r2SCAN-L run on Al₁₃Ge₂P₁₀Sb₅ (C2), dopants on mutually distant sites finished: calculated occupied-unoccupied gap = 0.413 eV
WC run on Cd₂OS (Cm), Se(S) (site 1 of 2), 25% Se doping finished: calculated occupied-unoccupied gap = 0.000 eV